DFT results

Formula; Symmetry; Functional; Remark; Enthalpy of formation [eV atom⁻¹]
La₂SbTe; Imma, No. 74; MACE-MPA-0 (machine-learned potential); -; -1.49
Pb₅Ge₃O₈; Cm, No. 8; GGA-PBEsol; -; -1.17
MoTiGaC; P-3m1, No. 164; HSE06 hybrid DFT; doubtful: it includes the strain energy of another functional's geometry; -0.56
La2TiN2Te2; I4/mmm; GGA-PBEsol; -; -1.60